{"compound": "NaTiO(BO3)", "space_group": "Pnma, #62", "method": "r2SCAN", "remark": "with most of the surface rearranged", "mean surface energy of the equilibrium shape [J/m²]": 0.403, "share of the equilibrium shape on its main form of face [%]": 93, "flatness of the equilibrium shape": 1.76, "elongation of the equilibrium shape": 1.3, "sphericity of the equilibrium shape": 0.78, "formation energy of a 5 nm particle [eV per atom]": -2.710}